Calculated properties

According to DFT-r2SCAN, F6 Rb1 Sb1(01-12) surface (#148) (outermost layer F, subsurface F) has a γ$_{surf}$ of 0.15 J m⁻².

At the r2SCAN+rVV10 level, alpha-Bi$_{2}$Se$_{3}$(0001) surface (outermost layer Se, subsurface Bi) shows a γ$_{surf}$ of 0.15 J m⁻².

At the DFT-HSE06 level, a S vacancy (VS) in Ag2 B2 S3 Se1 (#5) (Wyckoff site 4c, atomic coordinates 0.26, 0.22, 0.35) shows a transition level (+2/0) above E$_{v}$ of 0.97 eV, a transition level (+2/0) below E$_{c}$ of 1.78 eV, an acceptor ionization energy (0/-1) of 2.02 eV, an acceptor level (0/-1) below E$_{c}$ of 0.73 eV, a double acceptor level (-1/-2) above E$_{v}$ of 2.34 eV and a double acceptor level (-1/-2) below E$_{c}$ of 0.41 eV.

At the DFT-r2SCAN level, Cr2 Dy1 Si2(001) surface (#139) (outermost layer half a layer of Dy, subsurface Si) shows a work function φ of 3.05 eV.